Q: What does r²SCAN give for Na2ThP2 [P-3m1, no. 164]?
A: The mean atomic volume is 25 Å³/atom.

Task: estimate the r²SCAN result for Mg2HfZn3 [P4/mmm, no. 123].
Answer: density of states within about 0.2 eV of the Fermi energy 0.361 states/eV per atom